DFT results

When the gas-phase dissociative electron attachment e⁻ + SiHBr → SiBr⁻ + H is calculated with ωB97M-V//ωB97X-D3(BJ) (remark: not checked against measurements), the thermodynamic threshold energy at 0 K is 1.88 eV.

We ran rev-vdW-DF2 on subsurface Cl_i in CoSi₂(111) (Si termination) (2.0 chlorine atoms per nm², in the most stable of the sites lying up to 2.58 Å under the surface) (remark: this method missed its lab check on pure metals; the thin clean slab is slightly more stable with its upper planes slid; metastable, as a structure with a displaced host atom lies over 1 eV lower) and found that its absorption energy of chlorine with respect to gaseous HCl minus half a molecule of H₂ (negative values are exothermic) is 5.11 eV and its energy with respect to surface-adsorbed Cl is 6.06 eV.

When the reaction [C5H8N2]H* + RuO4 → [C5H8N2]ORuO2(OH)* at a full inhibitor layer of 1,3-dimethylimidazol-2-ylidene (bound by IMe + H* → C5H9N2*; 0.7 per nm²) on a-SiO₂ with a surface OH coverage of 4.1 per nm² (cell footprint 1.45 nm²) is calculated with r²SCAN+rVV10 (remark: not checked against measurements; one patch of a glass that a learned potential made; the slab has a lower form), the ETS − E(separated reactants) is 0.43 eV, the barrier height measured from the adsorbed state is 1.12 eV and the reaction energy to the adsorbed products, relative to the separated reactants is -1.96 eV.

When the reaction MoCl5 → MoCl4* + Cl* at a full inhibitor layer of 1,2-ethanedithiol (bound by ethanedithiol → C2H4* + 2 S* + H2; 2.0 per nm²) on bare tungsten(110) (A = 1.48 nm², P = 10 Pa) is calculated with transition-state theory on rev-vdW-DF2//r²SCAN+rVV10 (remark: not checked against measurements; from a constrained structure, not a true saddle; the inhibitors move aside, over an unknown barrier; with estimated vibrations), the log10 of the net turnover frequency in s⁻¹ at 250 °C, neglecting competing reactions is 4.1, the log10 of the net turnover frequency in s⁻¹ at 400 °C, neglecting competing reactions is 3.7 and the log10 of the net turnover frequency in s⁻¹ at 550 °C, neglecting competing reactions is 0.8.

When Bi-doped, O-deficient anatase TiO₂ (2 Bi_Ti + 1 V_O in 12 f.u.) (energetically most favorable arrangement found, stress-free cell (P1), referred to ideal anatase axes with a ≤ b, mechanically clamped single-domain response at 0 K) is calculated with r²SCAN+rVV10 with PBEsol's Born charges and ε∞ (remark: this method missed its lab check; the anatase cell is partly reconstructed), the static relative permittivity εr (lowest principal value) is 21.1, the second-largest principal static dielectric constant is 29.0 and the highest principal value of the static permittivity tensor is 32.9.

When a Zn atom (bonded to 4 O at 1.87 to 2.16 Å) in amorphous In-Ga-Zn oxide (In:Ga:Zn = 2:1:2) (defect-free, quenched sample 4) is calculated with HSE06 on r²SCAN geometries (remark: such values missed their lab check; a learned potential made the glass; the sign means little, as η is near 1), the ⁶⁷Zn NMR quadrupolar coupling parameter C_Q is -27.1 MHz.

We ran DD-PBE0 on HSE06 geometries on the point defect Hfᵢ in diamond cubic Si (charge +1, spin 3/2, about Td symmetry, nucleus: Si with 4 Si at 2.32 to 2.46 Å and 1 Hf at 2.52 Å, 2.52 Å from the atom with the most spin, mean of 4 alike) and found that its N↑ − N↓ in the atom's Voronoi cell is 0.078 electrons.

We ran PBE0-D3(BJ)//ωB97X-D3(BJ) on the reaction AsH(g) + e⁻ → As⁺(g) + H⁻(g) + e⁻ (remark: not checked against measurements; an atom's spin-orbit lowering may be too small) and found that its thermodynamic threshold energy at 0 K is 11.97 eV.

When Y on Ga's site at the intrinsic stacking fault on (111) in GaN in F-43m (charge 0) is calculated with r2SCAN (remark: not checked against measurements), the E_seg at the site nearest the fault plane, negative for binding is -0.155 eV and the change in fault energy per 1% of sites, estimated for a dilute random solid solution is -6.5 mJ/m².

We ran HSE06 on r²SCAN geometries on a Ga atom (bonded to 4 O; 3.66 Å from the defect) (the lower in coupling of 2 such) at an O vacancy holding one H (charge +1; as H on metal; the missing O was bonded to 3 Ga and 1 Zn; nearest metals Ga at 2.1 Å, Zn at 2.2 Å, Ga at 2.4 Å, Ga at 2.5 Å and Ga at 3.1 Å) in amorphous InGaZnO4 of low density (5.53 g/cm³) (remark: such values missed their lab check; a learned potential made the glass; the structure isn't a minimum in HSE06) and found that its ⁷¹Ga quadrupole coupling constant (C_Q) is -28.7 MHz.

When the reaction C3H7O* + H* → iPrOH at a full inhibitor layer of isopropanol (bound by iPrOH + OH* → C3H7O* + H2O; 3.6 per nm²) on a-Al₂O₃ with a surface OH coverage of 7.2 per nm² (cell footprint 1.11 nm²) is calculated with transition-state theory on rev-vdW-DF2//r²SCAN+rVV10 (remark: r2SCAN+rVV10 missed its lab check on layers' densities and losses; one patch of a glass that a learned potential made; the slab has a lower form), the Arrhenius activation energy of the forward reaction at 250 °C is 0.73 eV, the 250 °C rate constant in the forward direction, as log10(k/s⁻¹) is 5.6, the log10(k_−1/s⁻¹) for the reverse step at 250 °C is 9.6, the Ea for desorption of the gaseous product (Arrhenius, 250 °C) is 0.90 eV and the log10(k_des/s⁻¹) of the gaseous product at 250 °C is 9.0.

We ran PBEsol on randomly placed Al vacancies in RuAl in Pm-3m (6.1 per 100 lattice sites, or 12% of the Al sites) and found that its ρ is 8.08 g/cm3 and its volume change relative to the perfect crystal with the same number of lattice sites (uncertainty at least 0.5 percentage points) is -2.9 %.

We ran ωB97X-D3(BJ) on gaseous CH2OH⁻ (singlet, anion of: hydroxymethyl radical) (remark: the ion is at best metastable) and found that its zero-point energy correction is 0.977 eV, its lowest normal-mode frequency (harmonic) is 372 cm^-1 and its ω_max (harmonic) is 3947 cm^-1.

We ran LC-ωPBE-D3(BJ)/SMD//B3LYP-D4 on In–P hydrolysis (cluster: In(OH)₂(H₂O)-PH₂, model for: InP, reagent and solvent: water) (no further explicit waters, etchant at 1 mol/L, hydrolysis) (remark: this method missed its lab check; a lower path may exist; the metal has fewer neighbors than in many solids, so may react far more easily than its film; the metal may hold too few waters; ωB97M-V's barriers on metals are below measured ones) and found that its overall free-energy barrier ΔG‡ (25 °C, largest climb from the reactants or any earlier minimum) is 132.5 kJ mol⁻¹ and its log10 k (Eyring, per bond, k in s⁻¹, 25 °C, pure water) is -10.4.

When the reaction O-H* + Ru(tmm)(CO)3 → O-Ru(CO)3(tmm·H)* (Ru(tmm)(CO)3 = tricarbonyl(trimethylenemethane)ruthenium) at a full inhibitor layer of bis(dimethylamino)dimethylsilane (bound by SiMe2(NMe2)2 + H* → SiC4H12N* + C2H7N; 2.0 per nm²) on a-TiO₂ with a surface OH coverage of 4.1 per nm² (A = 1.46 nm², P = 10 Pa) is calculated with transition-state theory on HSE06-D3(BJ)//r²SCAN+rVV10 (remark: not checked against measurements; an unconfirmed saddle; one patch of a glass that a learned potential made; the product can fall back, so it assumes a further step that takes 1 s; with estimated vibrations), the log10 of the net turnover frequency in s⁻¹ at 150 °C, neglecting competing reactions is -12.6, the log10 of the net turnover frequency in s⁻¹ at 250 °C, neglecting competing reactions is -12.8 and the log10 of the net turnover frequency in s⁻¹ at 350 °C, neglecting competing reactions is -13.0.

When Sr-substituted polar orthorhombic HfO₂ with Sr on 3.12% of cation sites and 1.56% of the O sites vacant to compensate it (zero stress, single Hf₃₁SrO₆₃ SQS, homogeneous polarization switching via the tetragonal phase) is calculated with r²SCAN+rVV10 (remark: this method missed its lab check; real films switch at far lower fields), the intrinsic Ec from the steepest slope of the path (forward) is 15.9 MV/cm and the intrinsic coercive field for backward switching, from the steepest slope of the energy path is 12.0 MV/cm.

When MgHg in Pm-3m (r2SCAN-relaxed structure) is calculated with r2SCAN, the ρ₀ × λ, isotropic constant electron mean free path is 8.08 ×10⁻¹⁶ Ω m².

We ran harmonic transition-state theory on r²SCAN+rVV10//rev-vdW-DF2 on CH₃CHCH* → CH₃CHC* + H* on Al/Co-terminated CoAl(110) (remark: the same calculation in rev-vdW-DF2 missed its lab check on barriers; the slab's lower magnetic state isn't used) and found that its log10(k1/s⁻¹), forward step, T = 200 °C is 10.8, its log10(k1/s⁻¹), forward step, T = 300 °C is 11.3, its log10(k1/s⁻¹), forward step, T = 400 °C is 11.7 and its log10 of the backward rate constant in site⁻¹ s⁻¹ at 300 °C and unit coverages is 4.7.

When adsorbed Si₃H₈ + adsorbed I → adsorbed SiH₃SiH₂SiH₂ + adsorbed HI on Si-terminated TaSi₂(10-12) is calculated with RPBE//rev-vdW-DF2 (remark: not checked against measurements; the surface itself rearranges), the surface reaction energy ΔE, each adsorbate in its own cell is 0.55 eV.

We ran HSE06 on r²SCAN geometries on an O atom (bonded to 3 Ga; 2.60 Å from the defect) at an O vacancy holding two H (charge +2; as one H on metal and a hydroxyl; the missing O was bonded to 3 Ga; nearest metals Ga at 2.0 Å, Ga at 2.2 Å, Ga at 2.6 Å, Ga at 3.2 Å and Ga at 3.4 Å) in amorphous In-Ga oxide (In:Ga = 1:5) (remark: such values missed their lab check; a learned potential made the glass) and found that its ¹⁷O C_Q is 5.76 MHz.

When Br₂ adsorbed on the hydroxylated monoclinic HfO₂ (-111) surface (2.3 terminal OH/nm² and 2.3 bridging OH/nm²) (molecularly adsorbed at 0.76 per nm²) is calculated with rev-vdW-DF2//r²SCAN+rVV10 (remark: not checked against measurements), the adsorption energy E_ads (negative = exothermic) is -0.83 eV.

We ran LAK on r²SCAN geometries on an In atom (bonded to 6 O; 3.68 Å from the defect) at an O vacancy (charge +2; the missing O was bonded to 3 In; nearest metals In at 2.2 Å, In at 2.4 Å, In at 2.6 Å, In at 3.2 Å and Zn at 3.3 Å) in amorphous indium zinc oxide with an atomic In:Zn ratio of 2:1 (remark: such values missed their lab check, which had only other elements; a learned potential made the glass) and found that its ¹¹⁵In C_Q is -177 MHz.

When N adatoms on the Ni-terminated (100) surface of δ-Ni₂Si (axes b < a < c) (1.05 nm² of surface per periodic cell) is calculated with optB88-vdW//rev-vdW-DF2 (remark: not checked against measurements; the surface itself rearranges; may be far too high, as forms that rebuild the surface were set aside), the E_f per adsorbate at 7.6 nm⁻² (average, referenced to N₂(g)) is 0.32 eV and the E_f per adsorbate at 9.6 nm⁻² (average, referenced to N₂(g)) is 0.41 eV.

When the gas-phase dissociative electron attachment e⁻ + Ru(PH3) → Ru⁻ + PH3 is calculated with PBE0-D3(BJ)//ωB97X-D3(BJ) (remark: not checked against measurements; a species has a lower, rearranged form; an atom's spin-orbit lowering may be too small), the thermodynamic threshold energy at 0 K is 0.31 eV.

We ran r2SCAN on Cl at a vacancy trap on the Ta sublattice of TaN in P-62m (lowest in energy of the symmetry-distinct Ta sites, Cl coordination: 1 Ta + 6 N) (remark: rough, from a coarse k-mesh) and found that its relaxation volume is 5.0 Å3.

We ran r²SCAN-D4/SMD//B3LYP-D4 on Si–N bond cleavage by F⁻ in the silicon nitride cluster model Si(NH₂)₂(OH)-NHSiH₃ in aqueous solution (extra explicit waters: 3, etchant: 1 M, mechanism: associative) (remark: this method missed its lab check) and found that its free energy of the product complex with respect to the isolated reactants at 25 °C is 3.0 kJ mol⁻¹.

We ran HSE06 on r²SCAN+rVV10 geometries on a 4-layer stack of BN in Ab Bc Ca Ab stacking (sites lettered from the bottom, anions in capitals) (remark: not checked against measurements) and found that its contribution of layer 1 from the bottom to the conduction band minimum is 6 %, its contribution of layer 2 from the bottom to the conduction band minimum is 22 %, its contribution of layer 3 from the bottom to the conduction band minimum is 41 % and its contribution of layer 4 from the bottom to the conduction band minimum is 31 %.

When the CH₂CC adsorbate on Ru(10-11) is calculated with RPBE//rev-vdW-DF2 (remark: the same calculation in rev-vdW-DF2 missed its lab check), the ΔEf [CH₄(g)/H₂(g) reference] is 3.50 eV.

When the gas-phase reaction CoCp(cod) → Co(cod) + Cp (cod: 1,5-cyclooctadiene) is calculated with PBE0-D3(BJ), the r_min(Co–C), leaving ligand, reactant is 2.056 Å, the longest Co-C(leaving ligand) distance in the reactant geometry is 2.100 Å, the total Mayer-Wiberg bond order to the leaving ligand is 1.14, the sum of Bader atomic charges over the leaving ligand in the reactant is -0.32 e and the non-ZPE-corrected dissociation energy to fragments in their unrelaxed geometries is 421 kJ mol⁻¹.

When the dissociation step *RhCl(PF₃)₂ → *RhCl(PF₃) + *PF₃ on Si/Rh(111) with 10.2 Si atoms per nm² already on the surface (1.57 nm² of surface per periodic cell) is calculated with harmonic transition-state theory on optB88-vdW//rev-vdW-DF2 (remark: the same calculation in rev-vdW-DF2 missed its lab check on clean surfaces' barriers; the surface itself rearranges; only an estimate, as no saddle converged; may be too fast, as any rise to the separated fragments isn't counted), the log10 of the reactive sticking probability at 300 °C is 0.0.

When the gas-phase electron-impact dissociative ionization IrOI₂ + e⁻ → I⁺ + IrOI + 2e⁻ is calculated with PBE0-D3(BJ)//ωB97X-D3(BJ) (remark: not checked against measurements; includes a large, rough spin-orbit shift; a ground state's spin is unsure), the thermodynamic threshold energy at 0 K is 12.81 eV.

When an H atom (neighbours Zn at 1.70 Å (which has 3 O), In at 1.88 Å (5 O); nearest O at 2.49 and 2.52 Å) at interstitial H (charge -1; as H on metal; nearest metals Zn at 1.7 Å, In at 1.9 Å, Zn at 2.3 Å, In at 2.7 Å and In at 3.3 Å) in amorphous In-Ga-Zn oxide (In:Ga:Zn = 3:1:1) is calculated with HSE06 on r²SCAN geometries (remark: such values missed their lab check, which had only other elements; a learned potential made the glass; usually not the lowest form at this charge; includes a lasting rearrangement of the glass), the quadrupolar coupling C_Q(²H) is 0.057 MHz and the ηQ is 0.42.